Compound	System	Functional	Remark	Hf-for-Si substitution energy vs. solid hafnium and silicon [eV]	Energy of the impurity at this site relative to the same kind of site 4.6 Å deep (negative means more stable here) [eV]
Hf in place of one Si atom in the top plane of the Si/Ti-terminated C54-TiSi2(131) surface	axes a < b < c	RPBE on rescaled rev-vdW-DF2 geometries	the same calculation in rev-vdW-DF2 missed its lab check on pure metals	1.17	-0.09